Ba₃SrO₃ (R3m, rhombohedral)
functional: AM05
remark: doubtful: it includes the strain energy of another functional's geometry
energy of mixing ΔE_mix (reference states: Ba₄O₃ and Sr₄O₃, both in space group P4̄3m): 7.126 meV per atom

(001)-oriented Pb₃SeTe₂ surface (Immm, orthorhombic), 13.4 Å film
functional: LAK
VBM depth below vacuum: 4.82 eV

Ba₂Sc₂Sb₂P (I4/mmm, tetragonal), neutral P-on-Sb antisite (P_Sb), 35-atom cell, from the pure elements
functional: r2SCAN+SOC
defect formation energy: 0.35 eV

Fe4CoNi11 (P4/mmm), Cu substituting for Fe (site 3 of 3), 25% Cu
functional: GGA-PBEsol
D(E) averaged from about 0.4 eV below to about 0.4 eV above EF: 0.900 states/eV per atom
spin polarization near the Fermi level: -56.15 %
M_tot per cell: 16.61 μ_B
maximum site-projected spin moment: 2.840 μ_B